DFT results

Task: estimate the SOGGA result for In4GaP4Sb (space group Imm2) (remark: doubtful: the gap is so narrow that the bands may be crossed or inverted).
Answer: calculated smallest direct gap 0.115 eV